Q: What does HSE give for Ra2BiI (R-3m)?
A: The calculated energy gap is 1.44 eV.

Task: estimate the r²SCAN result for MnZn2As2 (P-3m1).
Answer: calculated energy gap 0.00 eV

Q: What does r²SCAN give for Tm$_{3}$YC$_{2}$O$_{2}$ (#160) (remark: 4f levels left out)?
A: The calculated energy gap is 0.00 eV.

Task: estimate the HSE result for K$_{2}$TlAg$_{3}$S$_{3}$ (#63).
Answer: calculated energy gap 2.24 eV